Computed values

[HSE06] Al2PAs (R3m), (11-20) surface, 7.9 Å film: calculated E_gap = 1.91 eV
[PBE] Ge₂STe (P2₁/m, monoclinic): calculated E_gap = 0.25 eV